Calculated properties

r2SCAN run on Al3LiCs2F12 (space group R-3m) finished: net magnetic moment = 0.0 μB/atom
r2SCAN+rVV10 run on GaCsSe2-mC16 finished: formation energy = -1.2 eV/atom
PBEsol run on Ge(111) with 1/3 ML each of Cl, F and N under −2% strain (remark: counted from the hydrogen-terminated face) finished: added surface stress = 4.15 N/m
r2SCAN run on RhLi3F6 (space group R3) finished: formation energy = -2.6 eV/atom
VASP (PBEsol) run on +0.4%-strained Si:B with a doping concentration of 1×10¹⁷ cm⁻³ finished: binding energy = 35.0 meV, rms radius = 3.01 nm, freeze-out temperature = 146 K
r2SCAN run on Sc5CO4 (space group I4/m) finished: computed band gap = 0.0 eV
r2SCAN run on Fe2DySi2 (space group I4/mmm) finished: density = 7.07 g/cm³, energy above competing phases = -69 meV/atom, states at Fermi level = 0.27 per eV per atom
PBE run on Ac3Sr(110) (space group Pm-3m) finished: work function = 2.8 eV